First-principles data

H diffusion along the Σ13 (320)[001] symmetric tilt grain boundary in fcc Cu
functional: PBEsol
remark: the same calculation in r2SCAN missed its lab check
H_i migration barrier, [001] direction: 0.29 eV
H_i migration barrier, [2-30] direction: 0.68 eV